{"formula": "Mo", "sg": "Im-3m", "case": "in compression along [111], other stresses relaxed", "xc": "r2SCAN", "remark": "past the first instability in r2SCAN", "distance between the Mo-Mo neighbours that the load stretches most (at 12% compressive strain) [Å]": 2.799, "distance between the Mo-Mo neighbours that the load stretches most (at 14% compressive strain) [Å]": 2.815, "distance between the Mo-Mo neighbours that the load stretches most (at 16% compressive strain) [Å]": 2.832, "distance between the Mo-Mo neighbours that the load stretches most (at 18% compressive strain) [Å]": 2.856, "distance between the Mo-Mo neighbours that the load stretches most (at 20% compressive strain) [Å]": 2.884, "distance between the Mo-Mo neighbours that the load stretches most (at 22% compressive strain) [Å]": 2.907}